Computed values

Calculations on electron carriers in calcium lanthanum silver fluoride CaLaAgF<sub>6</sub> (space group P3, #143) with r²SCAN with spin–orbit coupling yield a Seebeck coefficient at 600 K (doping 1e+18 per cm³) of -544 μV/K, a Seebeck coefficient at 600 K (doping 1e+19 per cm³) of -347 μV/K, a Seebeck coefficient at 600 K (doping 1e+20 per cm³) of -164 μV/K and a Seebeck coefficient at 600 K (doping 1e+21 per cm³) of -46 μV/K.